{"compound": "AgCo3", "space_group": "I4/mmm", "system": "(100) face, 7.4 Å thick", "method": "PBE", "calculated energy band gap [eV]": 0.00}
{"compound": "gallium phosphide", "space_group": "C2/m", "method": "RPBE", "calculated energy band gap [eV]": 0.86, "lab value": "GaP (F-43m): band gap 2.24 eV (300 K)"}
{"compound": "alumina", "system": "slab cut parallel to the (100) plane, ca. 12 Å thick, outermost aluminum exchanged for gallium", "method": "HSE06@PBE", "calculated energy band gap [eV]": 5.49}
{"compound": "CoLiAs", "space_group": "P4/nmm", "system": "(100) face, 7.5 Å thick", "method": "PBE", "calculated energy band gap [eV]": 0.00}
{"compound": "Ti2CN", "space_group": "C2/m", "system": "(010) face, 4.5 Å thick", "method": "PBE", "calculated energy band gap [eV]": 0.00}
{"compound": "TaPtS3Se", "system": "sheet", "method": "PBE", "calculated energy band gap [eV]": 0.00}
{"compound": "Zn3CdTe4", "space_group": "P-43m", "method": "LDA (VWN)", "calculated energy band gap [eV]": 0.90}
{"compound": "thallium chloride", "space_group": "Fm-3m", "method": "WC", "calculated energy band gap [eV]": 2.45, "lab value": "TlCl (cubic, Pm-3m): band gap 3.2 eV"}